First-principles data

compound; symmetry; system; theory; remark; result
monoclinic Rh4YCe3P4; C2, no. 5; -; HSE06; -; heat of formation -1.50 eV/atom
monoclinic Nb4Ta2As3P3; C2, no. 5; Sb on the P site (next to 3 Nb and 3 Ta), sublattice concentration 1/9; HSE06; -; computed electronic gap between occupied and empty levels 0.000 eV
monoclinic ordered Sn0.1Ge0.9; Cm, no. 8; -; GFN1-xTB (tight binding); -; near-Fermi-level density of states (DOS, window half-width ≈ 0.4 eV) 0.067 states/eV per atom
tetragonal GaSrN; P4/nmm, no. 129; (1 1 0) slab, 10.7-Å-thick slab; PET-OMAD-S (machine-learned potential); -; surface energy 0.47 J m-2
SrCa2YPd; P2/m; Ni substituting for Pd, 1 in 6; HSE06; -; near-Fermi-level density of states (DOS, window half-width ≈ 0.4 eV) 0.726 states/eV per atom
orthorhombic Fe2P; Pnma, no. 62; (1 0 0) slab, 11.0-Å-thick slab; rMS-RPBEl; -; workfunction 3.72 eV
monoclinic H2MnAsO5; C2/c, no. 15; neutral As-on-Mn antisite defect, 36-atom simulation cell; r2SCAN+rVV10; not the ground state; "total spin moment m_s of the cell 12 Bohr magnetons; largest local spin magnetic moment μ_spin 3.432 Bohr magnetons"
TlAt; Fm-3m; (001) surface, 3.5 Å film; r²SCAN; -; computed VBM–CBM gap 2.64 eV
orthorhombic Ag5Ba3; Cmcm, no. 63; -; GAM; doubtful: it includes the strain energy of another functional's geometry; heat of formation 0.00 eV/atom
Eu2PBr; R-3m; (11-20) surface, 8.4 Å film; HSE06; -; magnetization M 3.50 μB per atom
CaScHf2N4; Imma; neutral N vacancy (next to 2 Ca, 3 Hf and 1 Sc), 32-atom cell; r²SCAN; -; "mean outward relaxation of the nearest neighbours around the defect 0.066 Å; maximum host-atom displacement 0.130 Å"
monoclinic LaLi3At6; C2, no. 5; neutral Li vacancy (site 1 of 3), 30-atom supercell, referenced to the pure elements; r²SCAN; -; defect formation energy 3.19 eV